DFT results

the Mn-Zn-Ga compound Mn2ZnGa9 [P1] (middle dopant pair) was studied in PBEsol, where its minimum Zn–Zn separation equals 3.376 Å.
Within r2SCAN, the Ta-Zn-Pd compound Ta9Zn2Pd25 [Cm] (close dopant pair) is found to have a minimum Zn–Zn separation of 2.811 Å.